Q: What does HSE06 hybrid DFT give for the (010) face of orthorhombic KZC (K2ZnCl4) [#33] (K termination above 2 Cl, from the bulk band edges)?
A: The ionization potential is 7.25 eV.

Task: estimate the HSE06 hybrid DFT result for the (1-11) surface of BaAg2GeSeS3 [P1] (ending in 2 S over BaAg2Ge, from the bulk band edges).
Answer: electron affinity 3.73 eV

Q: What does r2SCAN with HSE06 band edges give for Co on the Sn site (CoSn) in tetragonal magnesium tin nitride (MgSnN2) [#122]?
A: The unpaired electrons (charge +2) is 1, the unpaired electrons (charge +1) is 0.00, the unpaired electrons (charge 0) is 5 and the unpaired electrons (charge -1) is 4.

Q: What does r2SCAN with HSE06 band edges give for Mg on the Al site (MgAl) in trigonal ScAlTeO6 [#163] (remark: further charges may be stable)?
A: The zero phonon line (electron capture at charge 0) is 4.09 eV, the relaxation energy (electron capture at charge 0) is 1.23 eV, the mean phonon energy (electron capture at charge 0) is 58 meV, the lower bound on the Huang Rhys factor (electron capture at charge 0) is 21.3, the classical barrier to nonradiative capture (electron capture at charge 0) is 1.66 eV and the emission peak if radiative (electron capture at charge 0) is 2.86 eV.

Task: estimate the r2SCAN meta-GGA result for a dilute Te solute in cubic FeIr3 [#221] (remark: it replaces Ir).
Answer: heat of solution at saturation 1.84 eV and change of volume 7.5 Å³ per solute atom

Q: What does HSE06 hybrid DFT give for the (001) monoclinic Ag3MgF6 surface [#14] (F termination above Ag, from the bulk band edges)?
A: The ionization potential is 7.92 eV.

Q: What does r2SCAN+rVV10 with HSE06 band edges give for F on the S site (FS) in orthorhombic TlGeS2 [#62] (4c site (0.01, 0.25, 0.92), most favorable growth conditions for this defect)?
A: The formation energy with Fermi level in mid gap is 0.57 eV.

Q: What does r2SCAN meta-GGA give for the (001) tetragonal CaCo2P2 surface [#139] (half a layer of Ca termination above P)?
A: The outer atoms move out from slab middle (Ca) is -0.11 Å.

Q: What does r2SCAN with HSE06 band edges give for C vacancy in C [Fd-3m]?
A: The transition level above valence band (+2/+1) is 0.41 eV, the transition level below conduction band (+2/+1) is 4.89 eV, the transition level above valence band (+1/0) is 1.17 eV, the transition level above valence band (0/-1) is 2.09 eV, the transition level below conduction band (0/-1) is 3.22 eV and the transition level above valence band (-1/-2) is 4.84 eV.

Task: estimate the r2SCAN+rVV10 result for the (0001) trigonal AgScP2S6 surface [#163] (3 S termination above P).
Answer: cleavage energy 17.4 meV/Å² and tensile surface stress averaged over directions 0.0 N/m

Task: estimate the r2SCAN+rVV10 result for the (100) beta-K2SO4-type dicesium zinc tetrachloride surface (Cl termination above Cs).
Answer: surface energy 0.26 J/m²

Q: What does r2SCAN meta-GGA give for a dilute Au solute in orthorhombic Mn3B4 [#71] (remark: it replaces Mn; with a chemical potential of -0.86 eV for the replaced atom)?
A: The heat of solution from its element is 2.85 eV.

Task: estimate the r2SCAN with HSE06 band edges result for the K vacancy (VK) in monoclinic K3Cd2SbO6 [#12] (4g site at (0, 0.32, 0)) (remark: further charges may be stable).
Answer: unpaired electrons (charge 0) 1 and unpaired electrons (charge -1) 0.00

Task: estimate the r2SCAN+rVV10 with HSE06 band edges result for the Al vacancy (VAl) in monoclinic K3Al2As3 [#11] (remark: further charges may be stable).
Answer: transition level above valence band (+1/-1) 0.62 eV, transition level below conduction band (+1/-1) 1.47 eV, transition level above valence band (-2/-3) 1.54 eV and transition level below conduction band (-2/-3) 0.55 eV

Q: What does r2SCAN meta-GGA give for a random alloy of Lu2Ru0.5Sn1.5O7 [#227]?
A: The mixing energy is 5.7 meV/atom, the interaction parameter is 0.168 eV per shared site, the density is 8.55 g/cm³ and the volume above Vegard's law is 0.0 %.

Task: estimate the HSE06 hybrid DFT result for the (01-12) rhombohedral Sr3Mn2O8 surface [#166] (O termination above Sr, O and Mn, from the bulk band edges).
Answer: ionization potential 6.27 eV